Computed values

Crystal	System	Theory	Remark	Peak total electron-impact ionization cross section [Å²]
gaseous AlCl3(CO)	name: carbonyltrichloroaluminium	binary-encounter-Bethe (BEB) theory on Hartree-Fock orbitals with an ωB97M-V threshold	this method missed its lab check	13.7
gaseous SiMe3(NH2)	name: aminotrimethylsilane	binary-encounter-Bethe (BEB) theory on G0W0 levels//ωB97X-D3(BJ)	this method missed its lab check	16.0
gaseous GaCl2(OMe)	name: dichloro(methoxo)gallium	binary-encounter-Bethe (BEB) theory on G0W0 levels//ωB97X-D3(BJ)	this method missed its lab check	13.7